Calculated properties

At the PBEsol level, the band of the bend of OH bonded to Hf (one mode per cell) at the reacting site after the step Hf-O-H* + ZnEt2 → Hf-O-ZnEt* + C2H6 (earlier: HfCl4 binds at O-H and loses Cl as HCl, then H2O replaces the grafted group's Cl with OH, releasing HCl (three times)) on (101)-oriented alpha-cristobalite SiO2 with 4.9 Q3 Si-OH surface sites per nm² (supercell cross-section 1.6 nm²) (remark: not checked against measurements; another conformer than in r2SCAN+rVV10; the product may have lower forms; less sure, as it couples to atoms that were held; rough, from few k-points) shows an integrated IR absorption intensity per cell, summed over both in-plane polarisations of 220 km/mol.